formula  space group  system  functional  lowest Γ-point phonon frequency excluding acoustic modes (imaginary reported as negative) [cm⁻¹]
hcp yttrium  P6$_{3}$/mmc  +1.5% biaxial strain in the (0001) plane, other dimensions held  MEAM (force field)  97.23
delta-titanium nitride  -  -3.6% uniaxial strain along [110]  SevenNet-0 (machine-learned potential)  487.5